First-principles data

* MgLaScCd (F-43m): SevenNet-0 (machine-learned potential) volume 26.6 Å³ per atom
* Ta4CN3 (Pm): MACE-MPA-0 (machine-learned potential) bulk modulus 284 GPa